Simulation summary

Task: estimate the HISS result for the O-site N dopant in amorphous InGaZnO (In/Ga/Zn = 1/2/1) (at an O site originally bonded to Ga at 1.82 Å, Ga at 1.87 Å, In at 2.08 Å, Fermi level at the conduction band minimum, against ½N2 and ½O2) (remark: a learned potential made the glass; not checked against measurements, and a related check on crystals missed; one site in one model).
Answer: defect formation energy, q = +1 7.10 eV and defect formation energy, q = -1 3.87 eV

Q: What does optB88-vdW//rev-vdW-DF2 give for HF* on Pt(111) (remark: the same calculation in rev-vdW-DF2 missed its lab check on binding energies)?
A: The Gibbs adsorption energy within the harmonic approximation at 200 °C and 10 Pa is 0.65 eV, the Gibbs adsorption energy within the harmonic approximation at 300 °C and 10 Pa is 0.82 eV and the Gibbs adsorption energy within the harmonic approximation at 400 °C and 10 Pa is 0.98 eV.

Q: What does ωB97X-D3(BJ) give for gaseous SbH2(NHMe) (name: dihydrido(methylamido)antimony)?
A: The shortest central atom–ligand distance d(Sb–H) is 1.704 Å, the maximum centre-to-ligand Sb–H distance is 1.718 Å, the Sb–N distance is 2.016 Å, the H–Sb–H angle is 90 degrees, the narrowest H–Sb–N angle is 93 degrees and the largest angle subtended at Sb by H and N is 98 degrees.

Q: What does r2SCAN + Boltzmann transport with electron-phonon scattering give for intermetallic Sc2RuIn (P4/mmm, #123) (remark: this method missed its lab check on Hall coefficients for a constant mean free path)?
A: The weak-field ordinary Hall coefficient at 295 K with the magnetic field along the a axis is 2.91 ×10⁻¹⁰ m³/C, the ordinary Hall resistivity per unit field ρH/B at 295 K for weak B along c (negative for electron-like conduction) is 9.23 ×10⁻¹⁰ m³/C, the directionally averaged low-field Hall coefficient R0 at T = 295 K is 5.01 ×10⁻¹⁰ m³/C and the phonon-limited μH at 295 K (from directional averages) is 37 cm²/Vs.

Q: What does HSE06 (relaxed in HSE06) give for an O vacancy in amorphous InGaZnO4 of low density (5.24 g/cm³) (168-atom sample no. 5, Fermi level at the conduction band minimum, against ½O2) (remark: a learned potential made the glass; not checked against measurements)?
A: The formation energy of the energetically most favourable site, charge 0 is 2.49 eV.

Q: What does binary-encounter-Bethe (BEB) theory on Hartree-Fock orbitals with an ωB97M-V threshold give for gaseous InCl3(PMe3) (name: trichloro(trimethylphosphine)indium) (remark: not checked against measurements)?
A: The electron-impact total ionization cross section (TICS) at 70 eV is 24.0 Å², the electron-impact total ionization cross section (TICS) at 100 eV is 23.2 Å², the electron-impact total ionization cross section (TICS) at 200 eV is 18.4 Å², the electron-impact total ionization cross section (TICS) at 500 eV is 10.8 Å² and the electron-impact total ionization cross section (TICS) at 1000 eV is 6.57 Å².

Q: What does rev-vdW-DF2 give for CH3C(CH2)CH2* on Mo(321)?
A: The Bader charge on the adsorbate (net) is -0.66 e, the work-function difference between the surface with and without the adsorbate, one adsorbate per 1.11 nm² is -0.45 eV and the highest harmonic vibrational frequency of the adsorbate is 3011 1/cm.

Task: estimate the HSE06 on r2SCAN+rVV10 geometries result for perovskite-type SrTiO3 in which barium replaces 4 of the strontium atoms in 8 formula units (one quasi-random cell, (001) film at +3% biaxial strain, space group Ama2) (remark: not checked against measurements; for one orientation of the dopants).
Answer: theoretical band gap 3.9 eV

Q: What does rev-vdW-DF2 give for the reaction CH2CHCCH* + O* → CHCHCCH* + OH* on Ru(10-15)?
A: The length of the breaking C-H bond in the transition state is 1.45 Å, the dTS(H-O), forming bond is 1.21 Å, the absolute value of the transition-state imaginary frequency, frozen slab is 1351 1/cm, the net Bader charge on the adsorbate in the activated complex is -1.52 e and the zero-point energy contribution to the forward activation barrier is -0.14 eV.

Task: estimate the r2SCAN+rVV10 result for tetragonal (P4mm) BaTiO3(001) sandwiched between short-circuited Rh(001) electrodes (17 cation planes thick, ending in TiO2, fcc Rh strained to fit the film, abrupt single-domain model, planes counted from the interface that the polarization points away from) (remark: not checked against measurements).
Answer: mean QTAIM charge of the cations in cation plane 7 2.30 e, mean QTAIM charge of the cations in cation plane 8 1.56 e, mean QTAIM charge of the cations in cation plane 9 2.30 e, mean QTAIM charge of the cations in cation plane 10 1.56 e, mean QTAIM charge of the cations in cation plane 11 2.30 e and mean QTAIM charge of the cations in cation plane 12 1.56 e

Q: What does r2SCAN-D4/SMD//B3LYP-D4 with no outer waters give for the aqueous equilibrium [Ru(H2O)6]³⁺ + HO2⁻ ⇌ [Ru(HO2)(H2O)5]²⁺ + H2O (ligand, in any protonation state: peroxide) (remark: the same calculation in ωB97M-V/SMD missed its lab check; the method's mean absolute error on like measurements is 8.8 log units)?
A: The log stability constant (log₁₀ K) at 25 °C is 34.5.

Q: What does r2SCAN+rVV10//rev-vdW-DF2 give for the decomposition of chemisorbed or physisorbed HCHO to surface-bound HCO and H on Al/Sc-terminated Al3Sc(111) (remark: the same calculation in rev-vdW-DF2 missed its lab check)?
A: The activation energy (Ea) relative to the adsorbed reactant state is 1.00 eV and the apparent activation barrier, referenced to the gas-phase reactant is -1.41 eV.

Task: estimate the LAK ΔSCF on r2SCAN geometries result for an O atom (neighbours Ga at 1.83 Å (which has 4 O), In at 2.10 Å (6 O), In at 2.20 Å (6 O)) in amorphous InGaZnO_x (In/Ga/Zn molar ratio 3/2/1) (defect-free, quenched sample 2) (remark: not checked against measurements; a learned potential made the glass).
Answer: O 1s XPS binding energy shift vs. the mean over O atoms in the defect-free film -0.29 eV

Task: estimate the r2SCAN+rVV10 result for the etch step (*Ge)(*GeH)(*Si)Si(OH) + H2O(g) → (*GeH)(*Si)Si(OH)2 + *GeH (H2O breaking the Si-Ge back bond) on slab of Si0.5Ge0.5(100) with OH and H bonded to the Si and Ge atoms of each dimer, respectively, on alternating sides of the row (at the Si that starts bonded to O at 1.66, Si at 2.36, Ge at 2.39 and Ge at 2.47 Å, whose 2.39 Å bond breaks, 1.22 nm² cell) (remark: one random arrangement of the alloy).
Answer: out-of-plane dipole change per cell at the transition state (relative to the surface before reaction, positive outwards) 0.17 e Å, net charge on the reacting Ge atom at the transition state from Hirshfeld population analysis -0.09 e, net charge on the reacting Si atom at the transition state from Hirshfeld population analysis 0.26 e, net charge on the reacting O atom at the transition state from Hirshfeld population analysis -0.13 e, net charge on the reacting H atom at the transition state from Hirshfeld population analysis 0.10 e and shift in the cell's outward dipole moment in the adsorbed-product state, referenced to the surface before the step -0.06 e Å

Q: What does LDA give for a 4-layer stack of MoS2 in AbA BaB AcA CaC stacking (sites lettered from the bottom, anions in capitals) (remark: not checked against measurements)?
A: The ⟨φ⟩_2 − ⟨φ⟩_1 (layer averages of the electrostatic potential at the atoms, numbered from the lowest layer) is 13.6 mV, the ⟨φ⟩_3 − ⟨φ⟩_2 (layer averages of the electrostatic potential at the atoms, numbered from the lowest layer) is -81.1 mV and the ⟨φ⟩_4 − ⟨φ⟩_3 (layer averages of the electrostatic potential at the atoms, numbered from the lowest layer) is -15.4 mV.

Q: What does B2GP-PLYP-D3(BJ)//ωB97X-D3(BJ) give for the gas-phase DI channel e⁻ + GeCl2Br2 → 2e⁻ + GeCl2Br⁺ + Br (remark: not checked against measurements)?
A: The 0 K thermochemical threshold energy is 11.46 eV.

Task: estimate the ωB97M-V/C-PCM//B3LYP-D4 result for the aqueous reaction between the OH⁻ anion and SiHF2-H that breaks the Si–H bond (3 further explicit waters, etchant at 1 mol/L, associative path) (remark: this method missed its lab check; no saddle was found, so a constrained structure stands in for it).
Answer: G(TS1) − G(separated reactants) for Si–O bond formation with H transfer at 25 °C 34.7 kJ mol⁻¹ and Gibbs free energy of TS3 (Si–O bond formation with H transfer) relative to the separated reactants at 25 °C 7.4 kJ mol⁻¹

Q: What does r2SCAN + one-dimensional multiphonon theory with HSE06 coupling give for a N vacancy complexed with Si-site Mg (VN–MgSi) in beta-Si3N4 (on the N site with 3 Si neighbours at a mean 1.74 Å, net spin 1 μB at charge -2 and 0 μB at charge -3) (remark: the pair isn't bound at some charges; other routes probably dominate; the repulsion is overstated; such values missed their lab check badly, and real capture can be far faster)?
A: The direct multiphonon electron capture cross-section at 300 K, charge state -2 is 2.3e-22 cm².

Q: What does ωB97M(2) with measured sublimation enthalpies and rev-vdW-DF2's formation energy of the solid give for the reaction Pt(CH3)2(CO)2(g) + SiH3N(CH3)2(g) → PtSi(s) + CH3NCH2(g) + 2 CO(g) + 2 H2(g) + 2 CH3(g) (remark: the same calculation in ωB97M-V missed its lab check)?
A: The 298 K reaction enthalpy is 3.27 eV.

Q: What does PBE0-D3(BJ)/SMD//B3LYP-D4 give for the GeH(GeH3)(OH)-H + H2O2 reaction (Ge–H oxidation, aqueous, Ge cluster model) (3 further explicit waters, etchant at 1 mol/L, one-step oxidation) (remark: this method missed its lab check; B3LYP-D4 and ωB97M-V disagree, so the saddle may be misplaced; ωB97M-V's barriers for Ge and SiGe are far above those from measured etch rates)?
A: The effective activation Gibbs energy at 25 °C (maximum rise above the lowest preceding minimum, reactants included) is 123.4 kJ mol⁻¹ and the log₁₀(k_TST/s⁻¹) per bond (25 °C, [etchant] = 1 M) is -8.8.

Q: What does transition-state theory on rev-vdW-DF2//r2SCAN+rVV10 give for the ligand transfer F* + Al(CH3)3 → CH3* + AlF(CH3)2, which hands CH3 to a top Al atom (originally bonded to 5 F) on AlF3 (amorphous) (1.39 nm² cell) (remark: r2SCAN+rVV10 missed its lab check on barriers; a higher saddle may lie on the way; one site of one small amorphous model; the products lie above the transition state)?
A: The log10 of the rate per vacant site in s⁻¹ for barrier crossing from the gas phase, 1 Torr and 250 °C is 3.9, the log10 of the rate per vacant site in s⁻¹ for barrier crossing from the gas phase, 1 Torr and 350 °C is 3.3, the log10 of the unimolecular rate constant in s⁻¹ at 150 °C, adsorbed state to transition state is 11.8, the log10 of the unimolecular rate constant in s⁻¹ at 250 °C, adsorbed state to transition state is 12.0 and the log10 of the unimolecular rate constant in s⁻¹ at 350 °C, adsorbed state to transition state is 12.1.

Task: estimate the ωB97M-V//PBE0-D3(BJ) result for the gas-phase reaction Ta(OtBu)5 + NH3 → Ta(NH2)(OtBu)4 + tBuOH (remark: not checked against measurements; the saddle lies below the separated products; the barrier from the reactants' complex may be much higher).
Answer: HTS − ΣH(separated reactants) at 298 K, one step 13.9 kJ mol⁻¹, one-step Gibbs activation energy at 298 K and 1 bar with respect to the free reactants 65 kJ mol⁻¹, one-step Gibbs activation energy at 500 K and 1 bar with respect to the free reactants 99 kJ mol⁻¹ and one-step Gibbs activation energy at 700 K and 1 bar with respect to the free reactants 133 kJ mol⁻¹

Task: estimate the RPBE on r2SCAN+rVV10 geometries result for one Co atom on free-standing pristine monolayer 1H-WSe2, at 4% biaxial tension (remark: not checked against measurements).
Answer: ΔE‡ for passage through the sheet from the most stable site 0.90 eV

Q: What does r2SCAN+rVV10//rev-vdW-DF2 give for Si2H6* → 2 SiH3* on Co/Si-terminated CoSi(100) (remark: not checked against measurements; the slab's lower magnetic state isn't used)?
A: The reaction energy for separately adsorbed reactants and products is -0.35 eV.